compound	functional	remark	reaction barrier referenced to the separately adsorbed reactants [eV]
the reaction CH2C(CH)CH2* + O* → CH2C(C)CH2* + OH* on Mo(111)	rev-vdW-DF2	this method missed its lab check	0.85
step in which adsorbed CCH2CHC and adsorbed O react to give adsorbed CCHCHC and adsorbed OH on Rh(211)	RPBE//rev-vdW-DF2	-	1.04
H2* + O* → OH* + H* on an Si-terminated tetragonal-phase WSi2(112) slab	rev-vdW-DF2	this method missed its lab check; the surface itself rearranges	0.72
conversion of surface-bound cyclo[C(CH2CH3)CHCH(O)CHCH] to cyclo[C(CHCH3)CHCH(O)CHCH] by O adatoms, with OH* as co-product, on Ru(10-11)	rev-vdW-DF2	this method missed its lab check	1.24